Calculated properties

crystal & symmetry & case & theory & remark & result \\
\hline
amorphous InGaZnO4 with 6.9 OH per nm² & - & C atom (in C5HF6O2; bonded to H and 2 C) of reacted hexafluoroacetylacetone (enol) (split into C5HF6O2 (on Ga) and H (on O)), coverage 0.86 per nm² & r2SCAN ΔSCF on r2SCAN+rVV10 geometries & not checked against measurements; one small patch, and a learned potential made the glass; the surface is metastable, as it has a lower form; other products may be lower & initial-state part of the C 1s shift (relative to C bonded to H and 2 C in gaseous Hhfac) -0.48 eV \\
MoNi$_3$ & Pmmn & top surface (011), transport along [100], monocrystalline, completely diffuse boundary scattering, cell chosen with a < b & r2SCAN + a Boltzmann size-effect model & not checked against measurements; its bulk resistivity comes from a calculation that missed its lab check & resistivity of a 5 nm wide square wire at 295 K 100 micro-ohm cm; resistivity of a 10 nm wide square wire at 295 K 70.9 micro-ohm cm; resistivity of a 20 nm wide square wire at 295 K 56.7 micro-ohm cm \\
amorphous SiO2 with 4.1 OH per nm² & - & Zr atom (in ClZr; bonded to Cl, and to 3 O of the surface) of the adsorbed product of the step O-H* + (O)2ZrCl2* → (O)3ZrCl* + HCl (earlier: ZrCl4 binds at O-H and loses Cl as HCl, then the grafted group loses Cl as HCl to another O-H), coverage 0.69 per nm² & r2SCAN ΔSCF on r2SCAN+rVV10 geometries & its lab check passed, but had no case like this; one small patch, and a learned potential made the glass; the surface is metastable, as it has a lower form; its calibration, in a metal, may not carry over; the product may have lower forms; less sure for a transition metal in a compound & Zr 3d5/2 binding energy (referenced to the vacuum level of the adsorbate-free surface, calibrated to one measured line) 188.50 eV \\
centrosymmetric orthorhombic HfO$_2$ (space group Pbcn) with 3.12% of the cations replaced by Sn and 3.12% of the O sites left vacant without charge compensation & - & 0 GPa, Hf$_{31}$SnO$_{62}$ quasirandom supercell, single configuration & LDA & not checked against measurements & computed E$_{gap}$ (counting any defect levels) 1.77 eV \\
the aqueous cleavage of the Si-O bond of Si(OH)3-OH by NH2O⁻ & - & 3 further explicit waters, etchant at 1 mol/L, associative path & DLPNO-CCSD(T)/CBS//B3LYP-D4 plus ωB97M-V/SMD solvation & this method missed its lab check & Gibbs free energy of activation ΔG‡ at 25 °C for the greatest climb from the reactants or any previously reached minimum 74.9 kJ mol⁻¹; log10 of the reaction rate per bond in 1/s from the Eyring equation at 25 °C with 1 M etchant -0.3 \\
gas-phase reaction InMe2(NHEt) → InHMe2 + HN=CHMe & - & - & ωB97M-V//PBE0-D3(BJ) & not checked against measurements & enthalpy of reaction at 298 K 103.5 kJ mol⁻¹; Gibbs free energy of reaction at 298 K and 1 bar 56 kJ mol⁻¹; Gibbs free energy of reaction at 500 K and 1 bar 22 kJ mol⁻¹; Gibbs free energy of reaction at 700 K and 1 bar -12 kJ mol⁻¹ \\
the gas-phase dissociation IrCl(NH2) → Ir(NH2) + Cl & - & - & CCSD(T)//ωB97X-D3(BJ) & not checked against measurements; a ground state's spin is unsure; spin-contaminated & bond cleavage energy at 0 K 3.90 eV \\
isolated slab with 6 metal-atom layers built from bulk ferroelectric Pca21 ZrO$_2$ in the (001) orientation & - & P$_s$ along c, 1 × (OH⁻ on the + face, H⁺ on the − face) adsorbed per cell of area 27 Å² & PBEsol on r2SCAN+rVV10 geometries & not checked against measurements & E$_{surf}$ (mean of both faces, relative to the crystal and free H2O at 0 K) 1.15 J m-2; formation energy relative to monoclinic P21/c bulk and gas-phase H$_2$O at 0 K 371.4 meV per cation; relative energy of the parent bulk polymorph, referenced to bulk monoclinic P21/c 52.3 meV per cation \\
Nb$_5$GaSn$_2$ & I4/mcm & r2SCAN-relaxed structure & PBEsol + Boltzmann transport with a constant mean free path & not checked against measurements & [ρ(B) − ρ(0)]/ρ(0) (orbital, B ⊥ J, mean of three axes, Bλ = 100 T nm) 4.5 %; [ρ(B) − ρ(0)]/ρ(0) (orbital, B ⊥ J, mean of three axes, Bλ = 1000 T nm) 81 %; ordinary (orbital) longitudinal magnetoresistance averaged over three axes at a field–mean-free-path product of 100 T nm 2.3 %; ordinary (orbital) longitudinal magnetoresistance averaged over three axes at a field–mean-free-path product of 1000 T nm 24 % \\
gas-phase reaction [Al(nPr)3]2 → 2 Al(nPr)3 & - & - & ωB97M(2)//PBE0-D3(BJ) & - & 298 K dissociation enthalpy 78.3 kJ mol⁻¹ \\
amorphous In-Ga-Zn oxide (In:Ga:Zn = 1:1:4) & - & Zn atom (neighbours O at 1.94, 1.97 and 2.00 Å; nearest metal Zn at 2.95 Å; 1.91 Å from the defect) with the most spin in its sphere at an O vacancy (charge +1; the missing O was bonded to 4 Zn; nearest metals Zn at 1.8 Å, Zn at 1.9 Å, Zn at 2.0 Å, Zn at 3.0 Å and Zn at 3.3 Å) & LAK on r2SCAN geometries & a learned potential made the glass; it may ionize in a larger cell; this form is never the stable one in HSE06 & N$_s$↑ − N$_s$↓ in the atom's PAW sphere 0.099 electrons; p contribution to the atom's net spin in its projector augmented-wave (PAW) sphere 0.061 electrons; d-orbital spin population in the atom's PAW sphere -0.011 electrons \\
reaction Ni(CH3CH(CH3)NCHCHNC(CH3)CH3)(iPr-dad)* → Ni(iPr-dad)* + CH3CH(CH3)NCHCHNC(CH3)CH3* on Al/Ni-terminated NiAl(110) & - & iPr-dad: 1,4-diisopropyl-1,4-diazabutadiene & rev-vdW-DF2 & this method puts whole depositions too far uphill & ΔE$_{rxn}$ (species adsorbed separately) -0.37 eV \\
sapphire (Al$_2$O$_3$) & - & calcium at the aluminum position, charge state -1 & PBEsol (partly with r2SCAN force constants) + T-matrix & not checked against measurements; the defect's scattering is probably a little low; a weak resonance can come from the cell's size & phonon-scattering resonance frequency f$_{res}$ 5.0 THz \\
Cu_2 adsorbed on the (2×1) O/Mo(110) surface with 0.50 ML O in triply coordinated sites & - & lowest-energy isomer identified, without surface reaction & r2SCAN+rVV10 & this method missed its lab check; rests on an intact structure that is metastable against reacting with the surface & energy released per atom when isolated adatoms aggregate into the cluster (positive if exothermic) 0.20 eV; detachment energy of one atom to an isolated adatom 0.40 eV; energy per atom relative to the bulk metal 0.93 eV; average binding energy per atom of the supported cluster, free-atom reference (positive = bound) 3.21 eV \\
gas-phase reaction TaCl4(acac) → TaCl3(acac) + Cl & - & acac: acetylacetonato & PBE0-D3(BJ) & - & bond dissociation enthalpy at 298 K 355.1 kJ mol⁻¹; ΔS of reaction at T = 298 K and p = 1 bar 139 J/(mol K) \\
Mo$_3$Si(111) surface & Pm-3n & outer planes as cut: Si/Mo3/Si/Mo3 at depths of 0.0/0.7/1.4/2.1 Å & optB88-vdW//rev-vdW-DF2 & not checked against measurements & work function Φ 4.59 eV \\
(111) face of germanium with one hydrogen atom chemisorbed on each outermost atom & - & band of the antisymmetric Hf-Cl stretch of Cl bonded to Hf (2 modes per cell) at the reacting site after the step Ge-H* + HfCl4 → Ge-HfCl3* + HCl, 1.2 nm² supercell & rev-vdW-DF2 & not checked against measurements; the product may have lower forms & infrared intensity per cell for polarization perpendicular to the surface 0.0 km/mol \\
isolated slab with 8 metal-atom layers built from bulk ferroelectric Pca21 HfO$_2$ in the (001) orientation & - & polar axis: c, substitution: O → 2 F, substitutions per face per cell: 2, cell area: 26 Å², face labels: by as-cut polarization & one-shot HSE06 on r2SCAN+rVV10 orbitals and geometries & not checked against measurements; the film left that phase as it relaxed, and what it became depends on the search & excess energy normalised to surface area, averaged over both sides, taking the crystal and free HF and H$_2$O at 0 K as zero -1.566 J m-2; formation energy relative to bulk monoclinic P21/c and gas-phase HF and H$_2$O at 0 K -248.2 meV per cation \\
H_i in the interfacial region of GeO$_2$ on Ge(001) & - & amorphous GeO$_2$ layer, 0.8 Å away from interface 1, bonded to 1 oxygen atom(s) when the charge is +1 and 1 when it is -1 & r2SCAN & one site in one model; a metastable level in HSE06; includes a wider rearrangement of the stack; the H stays a proton, with its electrons on the stack's own atoms; the same calculation in HSE06 missed its lab check & thermodynamic transition level ε(0/-1) relative to the Ge valence band maximum 0.16 eV \\
MgCp2 adsorbed on AlN(0001), with NH2 on three in four of the top Al atoms and NH3 on the rest & - & intact molecule, surface coverage 1.00 nm^-2 & r2SCAN+rVV10 & the slab has an unscreened polarization field & net Bader charge of the adsorbate -0.01 e; change in vacuum level on adsorption 0.29 eV \\
rutile TiO$_2$ with 1 Ti replaced by Sc and 1 by Ta in a supercell of 8 formula units & - & energetically most favorable arrangement found, stress-free monoclinic cell (Cm), referred to ideal rutile axes with a ≤ b & LDA & not checked against measurements; functionals give different space groups; the cell is polar, so this may be a frozen ferroelectric's response; undoped rutile TiO2 comes out much too soft; includes local shifts around the defects & ionic polarization calculated from formal charges 2.8 μC cm⁻² \\
gas-phase dissociative ionization e⁻ + Zr(OMe)4 → Zr(OMe)3⁺ + OCH3 + 2 e⁻ & - & - & PBE0-D3(BJ)//ωB97X-D3(BJ) & not checked against measurements & thermodynamic threshold energy at 0 K 10.52 eV \\
SiH3(NMe2) adsorbed on Ru(0001), with a full layer of H in fcc hollows & - & intact molecule, surface coverage 0.99 nm^-2 & r2SCAN+rVV10 & - & surface preparation energy (distortion to the adsorption geometry) 1.80 eV; ΔE$_{def}$ of the adsorbate 1.76 eV; interaction energy between the distorted adsorbate and distorted surface -4.24 eV; adsorption energy contribution from nonlocal vdW correlation -0.57 eV \\
perovskite CaTiO3 with 6 La for Ca and 6 Al for Ti in 8 formula units & - & one quasi-random cell, stress-free, space group Amm2, pseudocubic axes a ≤ b ≤ c & r2SCAN+rVV10 & not checked against measurements & a 3.787 angstrom; b lattice parameter 3.800 angstrom; c-axis lattice constant 3.800 angstrom; V$_f$.u. 54.68 Å^3; mean bridging-anion bond angle between neighbouring octahedra 167.0 °; greatest deviation of any interaxial angle from 90° 0.1 ° \\